defect complex of a threefold-coordinated vacancy with adjacent tin and scandium impurities in HfO2 at Δμ(O) = −2 eV
functional: r2SCAN (Freysoldt)
first-electron thermal trap depth below the CBM: 1.80 eV
vertical trap depth of the first electron: 3.37 eV
binding energy: 1.29 eV